{"formula": "α-cristobalite SiO2(101) with 4.9 single Si-OH groups per nm²", "case": "reaction O-H* + Hf(MeCp)2Me(OMe) → O-Hf(MeCp)2Me* + MeOH (first ligand exchange), 1.63 nm² cell", "xc": "HSE06-D3(BJ)//r2SCAN+rVV10", "remark": "not checked against measurements", "reactant adsorption energy (negative if bound) [eV]": -1.21, "ΔE_rxn from the separated reactants to the separated products [eV]": -0.89, "reaction energy ΔE, separated reactants → separated products, at the most favorable site found [eV]": -1.01, "ΔE_rxn from the separated reactants to the adsorbed products, prior to desorption [eV]": -1.58, "ΔE_des of the gaseous product [eV]": 0.70}
{"formula": "amorphous Si3N4 surface with 4.3 NH2 nm⁻² and 4.3 NH nm⁻²", "case": "tricarbonyl(trimethylenemethane)ruthenium adsorbed on a full inhibitor layer of methanesulfonic acid (bound by MeSO3H + NH2* → CH3SO3* + NH3; 3.4 per nm²), 1.16 nm² cell, gas at 10 Pa", "xc": "transition-state theory on optB88-vdW//r2SCAN+rVV10", "remark": "not checked against measurements; one patch of a glass that a learned potential made; the slab has a lower form; with estimated vibrations", "lg θeq for molecular adsorption at 250 °C, with no reactions considered": -6.7}
{"formula": "β-gallium oxide", "case": "As incorporated on the O sublattice, on the O site with 4 Ga neighbours at a mean 2.01 Å, net spin 1 μB at charge +4 and 0 μB at charge +3", "xc": "r²SCAN", "remark": "it has rearranged away from the named sites; one charge is never the lowest (negative U); an unsure charge correction; such energies were too low in their lab check", "photon energy of vertical emission on electron capture at charge +4, if radiative [eV]": 0.63}
{"formula": "gas-phase dissociative ionization e⁻ + Y(OMe)2 → Y(OMe)⁺ + OCH3 + 2 e⁻", "xc": "PBE0-D3(BJ)//ωB97X-D3(BJ)", "remark": "not checked against measurements", "thermochemical onset at 0 K [eV]": 10.25}
{"formula": "amorphous InGaZnO4 of low density (4.75 g/cm³)", "case": "Zn atom (bonded to 4 O; 3.59 Å from the defect) at an O vacancy (charge 0; the missing O was bonded to 3 In and 1 Ga; nearest metals In at 1.6 Å, In at 2.2 Å, In at 2.5 Å, Ga at 2.6 Å and Zn at 3.4 Å)", "xc": "r²SCAN", "remark": "not checked against measurements; a learned potential made the glass; with the core hole its sign may differ", "initial-state contribution to the Zn 1s binding energy shift from the average over Zn atoms in the defect-free film [eV]": 0.13, "initial-state ΔBE(Zn 1s) vs. the same atom without the defect [eV]": -0.01}
{"formula": "unsupported 2-cation-layer (111) slab cleaved from ferroelectric o-ZrO2 (Pca21)", "case": "polar axis c, in-plane lattice relaxed, with areas as cut, bare, faces named by its polarization as cut", "xc": "HSE06 on r2SCAN+rVV10 geometries", "remark": "not checked against measurements; the film left that phase as it relaxed, and what it became depends on the search", "slab energy in excess of the bulk crystal divided by the total area of both surfaces [J/m2]": 0.792, "relative energy ΔE referenced to monoclinic P21/c bulk [meV per cation]": 628.2, "electron potential energy in vacuum outside the positive polar surface minus that outside the negative one [eV]": -0.37}
{"formula": "amorphous Al2SiO5 network", "case": "one H2 molecule, at one cell's lowest site, centred 2.56 Å from the nearest atom of the undisturbed glass, closest contact H to O 2.24 Å", "xc": "r2SCAN+rVV10", "remark": "not checked against measurements; a learned potential made the glass", "solution energy (relative to the free gas, negative if bound) [eV]": -0.07, "solution-energy zero-point correction ΔE_ZPE [eV]": 0.10}
{"formula": "gaseous Bi(SiH3)3", "case": "name: tris(silyl)bismuth", "xc": "ωB97M-V without VV10//ωB97X-D3(BJ)", "remark": "not checked against measurements", "mean electronic polarisability at zero frequency [Å^3]": 21.2}
{"formula": "cubic MgO (100) slab model (rock salt, Fm-3m, 8 cation layers, no substrate)", "case": "2×2 cell, with 1 NH3 taken up on each face per 35 Å² cell", "xc": "r2SCAN+rVV10", "remark": "not checked against measurements; sensitive to the arrangement of H", "abs(E_vac(top face) − E_vac(bottom face)) [eV]": 0.00, "ionisation potential shift relative to the clean slab (measured from the bulk valence band maximum, averaged over the two faces) [eV]": -1.50}
{"formula": "single gas-phase pair of neutral P and Br atoms", "case": "lowest electronic state found, relative to the separate atoms", "xc": "scalar-relativistic Hartree-Fock", "remark": "not checked against measurements", "interaction energy at a separation of 0.5 Å [eV]": 1076.4, "interaction energy at a separation of 0.6 Å [eV]": 602.4, "interaction energy at a separation of 0.7 Å [eV]": 357.6, "interaction energy at a separation of 0.8 Å [eV]": 227.6, "interaction energy at a separation of 0.9 Å [eV]": 151.7, "interaction energy at a separation of 1 Å [eV]": 102.9}
{"formula": "4H-silicon carbide", "sg": "P63mc", "case": "Ru incorporated on the Si sublattice, 4H polytype, hexagonal (h) Si site, neutral, 1e20 defects/cm³, 300 K, relaxation-time approximation", "xc": "r2SCAN + T-matrix and Boltzmann transport", "remark": "this method missed its lab check", "50% accumulation frequency of the lattice thermal conductivity [THz]": 2.6, "phonon mean free path at 50% cumulative thermal conductivity [nm]": 1200}
{"formula": "AlN(10-10), with one NH2 on each top Al and one H on each top N", "case": "band of the twist of CH2 bonded to C and N (3 modes per cell) at the reacting site after the step N-H* + Hf(NEtMe)4 → N-Hf(NEtMe)3* + HNEtMe, 0.9 nm² cell", "xc": "PBEsol", "remark": "the product may have lower forms", "intensity-weighted average harmonic wavenumber [cm-1]": 1268}
{"formula": "clean CoSi2(111) surface with Si–Co–Si trilayer termination", "case": "O atom (in C2F3O; bonded to C, and to Si of the surface) of reacted CF3COOH (split into OH (on Co and Si) and C2F3O (on Co and Si)), coverage 0.91 per nm²", "xc": "r2SCAN ΔSCF on r2SCAN+rVV10 geometries", "remark": "not checked against measurements; other products may be lower", "O 1s CLS vs. C-bonded O in gas-phase CF3COOH (WF of the adsorbate-free surface added) [eV]": -2.39, "initial-state term of ΔEB(O 1s) relative to O attached to C in CF3COOH gas, after adding the work function Φ of the adsorbate-free surface [eV]": 1.53, "final-state contribution to the O 1s core-level shift relative to O bonded to C in gas-phase CF3COOH, with the work function of the adsorbate-free surface added [eV]": -3.92}
{"formula": "wurtzite GaN alloyed with Be and Si at 16.7% and 16.7% of the cation sites, respectively", "case": "stress-free, one quasi-random Ga32Be8Si8N48 cell", "xc": "LDA", "remark": "not checked against measurements", "c-axis longitudinal speed of sound under open-circuit conditions [km/s]": 8.82}
{"formula": "pseudomorphic Rh on Mo(100)", "xc": "r2SCAN+rVV10", "remark": "this method missed its lab check on wetting; the slab's magnetism may be an artefact; a stack has a lower form in a 2×2 cell", "differential formation energy per atom of monolayer 2 (reference: unstrained bulk metal) [eV]": 0.40, "differential formation energy per atom of monolayer 3 (reference: unstrained bulk metal) [eV]": 0.29}
{"formula": "bare RuAl(110)", "case": "C atom (in CH3; bonded to 3 H, and to 2 Ru of the surface) of reacted GaMe3 (split into CH3Ga (on Ru), CH3 (on Ru) and CH3 (on Al and Ru)), coverage 1.00 per nm²", "xc": "RPBE ΔSCF on r2SCAN+rVV10 geometries", "remark": "not checked against measurements; other products may be lower", "C 1s binding energy shift with respect to C bound to 3 H and one Ga in gaseous trimethylgallium after addition of the adsorbate-free substrate's work function [eV]": -1.02}
{"formula": "amorphous In2O3", "case": "O atom (bonded to 4 In; 3.56 Å from the defect) at an O vacancy (charge +2; the missing O was bonded to 3 In; nearest metals In at 2.5 Å, In at 2.7 Å, In at 2.8 Å, In at 2.9 Å and In at 3.6 Å)", "xc": "LAK on r2SCAN geometries", "remark": "such values missed their lab check; a learned potential made the glass", "electric quadrupole coupling constant C_Q of the O-17 nucleus [MHz]": 2.53}
{"formula": "SiO2/Si(001) stack", "case": "Si atom (bonded to 1 N at 1.83 Å and 3 Si at 2.36 to 2.45 Å; bonded to the added N; 1.9 Å into the Si from the interface) at a Si dangling bond (backed by three Si, a model of the Pb1 centre) with N in place of the Si (charge 0; 1.2 Å into the Si from the interface) in a stack", "xc": "HSE06 ΔSCF", "remark": "atoms' shifts narrowly missed their lab check; one small model of the interface; the frozen core made Si's shifts 12% too large in test molecules", "Si 2p binding energy minus its mean over interior atoms of the silicon without the defect [eV]": 0.92}
{"formula": "zinc blende SiGe", "case": "Ge self-interstitial, an ordered alloy, charge 0, atom: Ge with 4 Si at 2.38 to 2.57 Å and 1 Ge at 2.61 Å, bonded to the defect's own Ge", "xc": "HSE06 ΔSCF on r2SCAN geometries", "remark": "such values missed their lab check; metastable, as the same atoms form a lower defect; one k-point can split like atoms by about 0.3 eV", "change in germanium 2p binding energy from its perfect-crystal value [eV]": 0.24}
{"formula": "amorphous In-Ga-Zn-O (In:Ga:Zn = 10:1:1)", "case": "O atom (neighbours In at 2.11 Å (which has 6 O), In at 2.12 Å (6 O), In at 2.14 Å (5 O), In at 2.32 Å (6 O); 3.54 Å from the defect) at an O vacancy (charge +2; the missing O was bonded to 3 In; nearest metals In at 1.9 Å, In at 2.2 Å, In at 2.6 Å, In at 3.5 Å and In at 3.7 Å)", "xc": "r2SCAN ΔSCF", "remark": "not checked against measurements; a learned potential made the glass; the structure isn't a minimum in HSE06; includes a lasting rearrangement of the glass; without the cell's charged background, about 0.2 eV higher per unit of positive charge", "ΔEB(O 1s) with respect to the pristine-film O average [eV]": 0.41}
{"formula": "dissociative electron attachment to gas-phase CuCl(CO) producing CuCl⁻ and CO", "xc": "B2GP-PLYP-D3(BJ)//ωB97X-D3(BJ)", "remark": "not checked against measurements", "thermochemical onset at 0 K [eV]": 0.59}
{"formula": "N at the coherent Cu(111)/bilayer h-BN interface", "case": "one solute atom per 0.66 nm², matched at 1:1 surface cells, rotated by 0°, BN strained by 0.7% and 0.7%", "xc": "rev-vdW-DF2", "remark": "the same calculation in r2SCAN missed its lab check; an idealized interface, with no sites tried inside the BN; includes a transfer of charge that parted faces wouldn't have", "change in ideal work of separation per segregant atom, Rice-Wang thermodynamic model, segregant on the BN fracture surface (negative if embrittling) [eV]": 3.39}
{"formula": "reaction CN* → C* + N* on Ru/Si-terminated CsCl-type RuSi(110)", "xc": "RPBE//rev-vdW-DF2", "energy barrier for the surface reaction from the adsorbed initial state [eV]": 2.62}
{"formula": "gaseous MgEt2⁺", "case": "doublet, cation of: diethylmagnesium", "xc": "ωB97X-D3(BJ)", "shortest Mg–C bond length (central atom to ligand) [Å]": 2.124, "longest Mg–C distance from the central atom to a ligand [Å]": 2.234, "θ(C–Mg–C) [°]": 180}
{"formula": "Ba-substituted Ruddlesden-Popper Sr2TiO4 (4 Ba on Sr sites per 4 f.u.)", "case": "lowest arrangement found, stress-free, space group P4/nmm", "xc": "r2SCAN+rVV10", "remark": "not checked against measurements", "mean barium–ligand distance [Å]": 2.784, "length of the shortest bond to any barium atom [Å]": 2.764, "CN_eff(Ba)": 9, "maximum displacement d_max of Ba from its ideal site [Å]": 0.00, "mean strontium–ligand distance [Å]": 2.664, "length of the shortest bond to any strontium atom [Å]": 2.458}
{"formula": "gas-phase reaction InCl2(OMe) → InCl(OMe) + Cl", "xc": "PBE0-D3(BJ)", "remark": "not checked against measurements", "DH_298 (bond dissociation enthalpy) [kJ/mol]": 353.6, "reaction entropy at 298 K and 1 bar [J/(mol K)]": 129}
{"formula": "unsupported 6-cation-layer (001) slab cleaved from ferroelectric o-HfO2 (Pca21)", "case": "polar axis c, 1×2 cell, with 1 × (OH⁻ added on the positive face and H⁺ added on the negative face) per 52 Å² cell", "xc": "HSE06 on r2SCAN+rVV10 geometries", "remark": "not checked against measurements; sensitive to the arrangement of H; the k-mesh can miss a band edge", "electron affinity χ of the positively poled surface, referenced to the bulk conduction band minimum [eV]": 2.79, "electron affinity from the bulk CBM at the negative polar surface [eV]": 1.99}
{"formula": "WF6 adsorbed on bare hexagonal La2O3(0001)", "case": "coverage 0.83 per nm², intact", "xc": "ωB97M-V//r2SCAN+rVV10", "remark": "not checked against measurements; a bond of the surface opens", "adsorption energy E_ads (negative = exothermic) [eV]": -2.86}
{"formula": "non-crystalline HfO2 confined between the (001) faces of two TaN electrodes", "case": "mean line of the regular N atoms inside the electrode in a stack", "xc": "PBEsol on r2SCAN geometries", "remark": "one small model of the interface", "σ of the initial-state N 1s core-level shifts over atoms [eV]": 0.24}
{"formula": "Bi-doped Ge (Fd-3m, 3.4×10²⁰ cm⁻³, 0.781 at.% substitutional Bi)", "case": "periodic array of neutral dopants, at the undoped r2SCAN lattice", "xc": "r²SCAN", "remark": "rough, as the carriers share unlike valleys", "average linear lattice expansion if the cell were free to relax [%]": 0.273, "fractional lattice constant change divided by dopant number density [Å^3]": 7.99}
{"formula": "ZrO2:(Lu,Ta) in the polar Pca2₁ phase, on 12.5% and 12.5% of cation sites respectively", "case": "stress-free, one quasi-random Zr24Lu4Ta4O64 cell, uniform polarization reversal with the polar and spacer layers swapping roles", "xc": "r²SCAN", "remark": "not checked against measurements", "E_reversed − E_initial (dopants fixed in place) [meV per formula unit]": -4.6, "spontaneous polarization Ps (half the switched charge along c) [μC/cm²]": 51.0}
{"formula": "[SiCl3(CH2CH2CH3)···Si(CH3)(OSiH3)3]‡ transition state on the gas-phase pathway to SiCl2(CH3)(CH2CH2CH3) + SiCl(OSiH3)3", "case": "singlet path; second reactant: a molecular model of a methyl; surface modeled: a low-k organosilicate", "xc": "ωB97X-D3(BJ)", "distance between the Si and Cl atoms of the bond being broken [Å]": 2.51, "bond order (Mayer) of the Si–Cl bond undergoing cleavage": 0.51, "distance between the Si and C atoms of the bond being broken [Å]": 2.07, "bond order (Mayer) of the Si–C bond undergoing cleavage": 0.60, "incipient Si–C bond distance [Å]": 2.02, "MBO(Si···C) for the bond being formed": 0.75}